First-principles data

Calculations on the etch step (*Si)2(*SiCl)SiCl + CF2(g) → (*Si)(*SiCl)SiCl-CF2-*Si (CF2 inserting into the Si-Si back bond) on silicon (100) surface in the 2×1 reconstruction with one chlorine atom at each end of every dimer (1.18 nm² cell) with r2SCAN+rVV10 yield a dipole change Δμ per cell along the outward surface normal (TS minus starting surface) of 0.07 e Å, a net charge on the reacting C atom at the transition state from Hirshfeld population analysis of 0.10 e and a dipole change Δμ per cell along the outward surface normal (adsorbed-product state minus starting surface) of -0.03 e Å.